[harmonic transition-state theory on optB88-vdW//rev-vdW-DF2] formation of AlH2* and hfac* from AlH2(hfac)* on the Ru(0001) substrate, hfac: hexafluoroacetylacetonate (remark: the same calculation in rev-vdW-DF2 missed its lab check on barriers): log10 k_f(200 °C) in s⁻¹ = 0.2, log10 k_f(300 °C) in s⁻¹ = 2.4, log10 k_f(400 °C) in s⁻¹ = 4.0, log10 of the site-normalized backward rate constant in s⁻¹ at unit coverages, 300 °C = 10.6, log10 of the probability of reaction per surface impingement from the gas at 300 °C = 0.0
[TASK on r2SCAN geometries] InGaZnO4:Ge (R3m) at a doping concentration of 7.7×10²⁰ cm⁻³ (6.25% of Zn replaced), periodically doped crystal, Ga and Zn segregated by layer, neutral dopants, cell held at the pristine r2SCAN size and shape, no spin-orbit interaction (remark: not checked against measurements): Fermi velocity relative to that of the undoped band, corrected for supercell zone folding = 1.01, unfolded-band spectral weight at k_F = 95 %, contribution of germanium orbitals to the band on the Fermi surface (FS) = 1.4 %, host band weight on the substitution site before doping (at the Fermi surface) = 0.5 %
[HSE06-D3(BJ)//r2SCAN+rVV10] α-quartz SiO2(0001) with 9.7 geminal silanols per nm², etch step (*O)2SiF2 + SF4(g) → (*O)SiF3 + *OSF3 (SF4 breaking the Si-O back bond), 1.44 nm² cell (remark: not checked against measurements): ΔE_ads prior to reaction (< 0 when bound) = -0.49 eV, energy change on forming the product from the separated reactants = 1.64 eV, reaction energy from separated reactants to product at the most favorable site found = 1.38 eV
[optB88-vdW//r2SCAN+rVV10] a-Si3N4 surface bearing 4.3 NH2 groups and 4.3 NH groups per nm², tricarbonyl(trimethylenemethane)ruthenium adsorbed on a full inhibitor layer of butanoic acid (bound by nPrCOOH + NH2* → C4H7O2* + NH3; 4.3 per nm²), less one molecule per cell,, slab cell with a surface area of 1.16 nm² (remark: not checked against measurements; one patch of a glass that a learned potential made; the slab has a lower form): non-dissociative adsorption energy (negative if bound) = -0.77 eV
[r2SCAN] O vacancy near the amorphous Al2O3/amorphous InGa3Zn2O8 interface, layer: amorphous Al2O3, distance from interface 1: 5.2 Å, bonded atoms: 4 Al, Fermi level: VBM of a-InGa3Zn2O8, reference: O2 molecules (remark: one site in one model; a lower structure may be missing; not checked against measurements): defect formation energy E_f for q = +2 = 1.23 eV
[r2SCAN-D4//PBE0-D3(BJ)] gas-phase reaction AlF3(py) → AlF3 + pyridine, py: pyridine (remark: this method missed its lab check): bond strength as the dissociation enthalpy at T = 298 K = 183.5 kJ/mol
[r2SCAN+rVV10] clean (110) surface of molybdenum, C atom (bonded to H, 2 C and Ru, and to Mo of the surface; C-C 1.52 to 1.53 Å, C-Ru 2.12 Å, C-surface Mo 2.29 Å; one of 2 alike) of intact adsorbed (benzene)(1,3-cyclohexadiene)ruthenium, coverage = 0.89/nm2 (remark: partly dissociated, with a bond stretched by over 18%): d_C-H = 1.15 Å, vertical distance above the highest heavy atom of the adsorbate-free surface = 2.4 Å
[binary-encounter-Bethe (BEB) theory on Hartree-Fock orbitals with an ωB97M-V threshold] gaseous SeH(NCO), name: hydrido(isocyanato)selenium (remark: not checked against measurements): electron-impact TICS at 70 eV = 8.10 Å², electron-impact TICS at 100 eV = 7.99 Å², electron-impact TICS at 200 eV = 6.46 Å², electron-impact TICS at 500 eV = 3.85 Å², electron-impact TICS at 1000 eV = 2.35 Å²
[optB88-vdW//r2SCAN+rVV10] bare TiN(100), reaction [CH3O]* + Hf(NMe2)4 → NMe2* + [CH3O]Hf(NMe2)3 (Hf(NMe2)4 = tetrakis(dimethylamido)hafnium) at a full inhibitor layer of trimethoxy(propyl)silane (bound by Si(nPr)(OMe)3 → SiC5H13O2* + CH3O*; 1.7 per nm²), 1.78 nm² cell (remark: not checked against measurements; other bonds change too; the separated products may be too high): net reaction energy with reactants and products at infinite separation = 0.67 eV
[transition-state theory on rev-vdW-DF2//r2SCAN+rVV10] amorphous HfO2 with 6.7 OH per nm², tetrakis(dimethylamido)hafnium adsorbed on a full inhibitor layer of iodoethane (bound by EtI → C2H5* + I*; 1.7 per nm²), 1.19 nm² cell, gas at 10 Pa (remark: not checked against measurements; crowded by its periodic images; one patch of a glass that a learned potential made; with estimated vibrations): log₁₀ of the equilibrium fractional surface coverage of the undissociated molecule at 250 °C, reactions excluded = -16.8
[PBEsol] orthorhombic Pd2Sn, after r2SCAN structural relaxation, unit cell with b < a < c: product of bulk resistivity and electron mean free path for current along a, with constant mean free path = 13.9 ×10⁻¹⁶ Ω m², ρλ along the b axis at constant λ = 12.3 ×10⁻¹⁶ Ω m², resistivity–mean free path product for transport along c, constant-λ approximation = 17.7 ×10⁻¹⁶ Ω m², product of bulk resistivity and electron mean free path ρ_0λ (constant λ, conductivity averaged over directions) = 14.3 ×10⁻¹⁶ Ω m²
[PBEsol on r2SCAN+rVV10 geometries] free-standing (-201) nanosheet of β-Ga2O3 (C2/m) containing 6 layers of cations, orientation referred to a 12.2 Å × 3.0 Å × 5.8 Å cell, 2×1 periodic cell, after adsorption of 2 NH3 per 45 Å² on each face (remark: not checked against measurements): surface energy per unit area (mean of both faces, relative to the crystal and free NH3 at 0 K) = 0.1 J m-2, energy relative to the bulk β (C2/m) phase and free NH3 at 0 K = 27.7 meV per cation, [E(slab + n NH3) − E(bare slab) − n E(NH3)]/n = -1.114 eV
[r2SCAN] amorphous InGaZnO4 (cooled at 270 K/ps), O atom (bonded to 1 In, 1 Ga and 1 Zn; 3.53 Å from the defect) at interstitial H (charge -1; as H on metal; nearest metals In at 1.9 Å, In at 1.9 Å, Zn at 2.9 Å, Ga at 3.1 Å and Zn at 3.7 Å) (remark: not checked against measurements; a learned potential made the glass; usually not the lowest form at this charge; without the cell's charged background, about 0.2 eV higher per unit of positive charge; with the core hole its sign may differ): O 1s binding energy shift in the initial-state approximation, relative to the O mean in the pristine film = -0.17 eV, initial-state O 1s core-level shift (CLS) from the same atom's binding energy in the pristine structure = -0.12 eV
[PBEsol] Rh3InPbS2 in R-3m, r2SCAN structure: Sharvin conductance per unit area through the (0001) plane = 0.107 ×10¹⁵ S/m², Sharvin conductance per unit area through the (10-10) plane = 0.192 ×10¹⁵ S/m², Sharvin conductance per unit area through the (11-20) plane = 0.190 ×10¹⁵ S/m², Sharvin conductance per unit area through the (10-11) plane = 0.187 ×10¹⁵ S/m²
[rev-vdW-DF2] B–N bond cleavage in adsorbed BN, leaving B* and N*, on TaSi2(10-12) with Si termination: stretched B-N bond length in the TS geometry (bond breaking) = 2.05 Å, magnitude of the imaginary vibrational wavenumber at the saddle point, slab kept rigid = 277 cm^-1, q_Bader(ads) at the TS = -2.81 e, ZPE correction to the forward barrier = -0.04 eV
[r2SCAN+rVV10] wurtzite GaN alloyed with La at 33.3% of the cation sites, (0001) epitaxial film, -1% biaxial strain, alloy modeled by one Ga32La16N48 SQS (remark: not checked against measurements): kt² = 1.2 %
[HISS + transition-state theory with a kT/h prefactor] a Ge dangling bond (backed by two Ge and one O) near the interface of GeO2 on Ge(001), 0.9 Å into the Ge from interface 1, total charge +1, reaction: Ge-H + H on an anion → bare Ge + H2 (remark: one path at one site in one model; not checked against measurements): log10(k_rev/s⁻¹) with zero-point energy correction at 125 °C = 10.8, log10(k_rev/s⁻¹) with zero-point energy correction at 400 °C = 11.9
[transition-state theory on HSE06-D3(BJ)//r2SCAN+rVV10] adsorbate-free Si(001)-2×1 with SB steps in the rebonded configuration, reaction H2O(g) → OH* + H* (dissociative adsorption) at the two atoms of the upper terrace's last dimer (bare Si and bare Si), lateral cell area of 4.73 nm² (remark: r2SCAN+rVV10 missed its lab check on barriers; the steps were kept buckled, though a level form with spins is lower in some methods): log₁₀ of the rate of crossing the barrier from the gas, per free site, in s⁻¹, at p = 1 Torr and T = 600 °C = 4.7, log₁₀ of the rate of crossing the barrier from the gas, per free site, in s⁻¹, at p = 1 Torr and T = 800 °C = 4.3, log₁₀ of the rate of crossing the barrier from the gas, per free site, in s⁻¹, at p = 1 Torr and T = 1000 °C = 4.0, base-10 logarithm of the rate constant (s⁻¹) at 400 °C, with the adsorbed state as the initial state = 9.6, base-10 logarithm of the rate constant (s⁻¹) at 600 °C, with the adsorbed state as the initial state = 10.3, base-10 logarithm of the rate constant (s⁻¹) at 800 °C, with the adsorbed state as the initial state = 10.8
[B3LYP-D4/C-PCM] first transition state in the aqueous cleavage of the Si-H bond of Si(SiH3)(OH)2-H (a cluster model of silicon) by F⁻, 3 further explicit waters, etchant at 1 mol/L, associative path; at this point: Si-F forms: Si–H_LG distance (LG: leaving group) = 1.478 Å, magnitude of the imaginary frequency ν‡ = 60 cm^-1, length of the forming Si–F bond = 2.229 Å, angle of the bond being formed to the leaving-group bond = 79 deg
[DD-r2SCAN] HfZrO4 in Pc, interstitial O next to interstitial O, an ordered alloy, in its lowest form at each charge (remark: not checked against measurements): minimum principal component of the elastic dipole tensor for q = 0 (positive = expansive) = 11.5 eV, median of the three elastic dipole tensor eigenvalues for the defect with charge 0 (positive when the crystal tends to expand) = 12.0 eV, maximum eigenvalue of the elastic dipole tensor P_ij for q = 0 (positive = expansive) = 26.5 eV
[r2SCAN] NiSi in Pnma, He trapped at a vacancy of Ni, He next to 6 Si and 4 Ni (remark: not checked against measurements): interstitial He–vacancy binding energy without zero-point correction (positive = attractive) = 1.76 eV, E_b of interstitial He to the vacancy (with ZPE, E_b > 0 for attraction) = 1.78 eV
[HSE06 at r2SCAN's lattice] 4H-SiC in P6_3mc, hydrogen in an interstitial position neighboring gallium substituting for silicon (H(i)–Ga(Si)), 4H structure, charge state 0, defect point group C1: length of the defect's H-C bond = 1.100 Å
[HSE06] N-for-O substitution in amorphous In-Ga oxide with 3 In to every 1 Ga, mean for 4 sites with 3 indium and 1 gallium next to the oxygen being replaced (remark: a learned potential made the glass; not checked against measurements, and a related check on crystals missed; the sites that gave a value needn't be typical): O vacancy filling energy relative to ½N2 (q = 0 empty, q = -1 filled, E_F at the CBM, negative if exothermic) = 0.42 eV
[DD-PBE0] oxygen vacancy in amorphous In–Ga–O (In:Ga = 1:1), 180-atom supercell, sample 5, E_F at the CBM, referenced to ½O2 (remark: a learned potential made the glass; not checked against measurements): combined formation (lowest) and long-range migration energy, E_f + E_b, in the +2 charge state = 3.87 eV